| Compound | Space group | Functional | Remark | Result |
|---|---|---|---|---|
| Ti2MnIr2CuAl2 | #115 | r2SCAN meta-GGA | - | EFG tensor eigenvalue Vzz for Ti 1.36 ×10²¹ V/m²; EFG asymmetry parameter η at the Ti site 0.94; Ti quadrupolar coupling constant CQ (absolute value) 8.11 MHz; maximum titanium nuclear quadrupole resonance (NQR) frequency 1.57 MHz; EFG tensor eigenvalue Vzz for Mn -1.58 ×10²¹ V/m²; EFG asymmetry parameter η at the Mn site 0.00 |
| Ca2AlGeAs | P21/m | r2SCAN meta-GGA | - | average Bader volume of Ca 15.1 Å^3; average Bader volume of Al 9.4 Å^3; average Bader volume of Ge 41.1 Å^3; average Bader volume of As 42.2 Å^3 |
| Sr2N2Cl | #15 | HSE06 hybrid DFT | - | computed minimum vertical gap between the valence and conduction bands 1.20 eV |
| Sc3As2Te | #139 | r2SCAN meta-GGA | metallic, and in good metals electrons carry most of the heat | κe (Wiedemann–Franz, 300 K) 34 W m⁻¹ K⁻¹; ratio of bulk to shear moduli (K/G) 1.50; longitudinal sound velocity 5.50 km/s; vt 3.27 km/s; average sound velocity 3.62 km/s; Debye temperature TD 384 K; theoretical minimum κL 0.85 W m⁻¹ K⁻¹ |